First-principles data

The reaction AlCl3(g) → AlCl2* + Cl* (dissociative adsorption; AlCl2 goes to the N atom and Cl to the Al atom) at two bonded surface atoms (bare Al and bare N) on clean AlN(10-10) surface (cell cross-section 1.23 nm² parallel to the surface) was studied in r2SCAN+rVV10, where its product-state bond length of the newly formed Al–N bond equals 1.90 Å and its product-state bond length of the newly formed Cl–Al bond equals 2.33 Å.
Within r2SCAN+rVV10, the reaction N-H* + AlCl3 → N-AlCl2* + HCl on a-Si3N4 with 4.3 NH2/nm² and 4.3 NH/nm² (cell footprint 1.16 nm²) (remark: its edge-sharing tetrahedra may be unusually reactive; one patch of a glass that a learned potential made; the slab has a lower form) is found to have a bond distance of the new Al-N bond in the final state of 1.81 Å.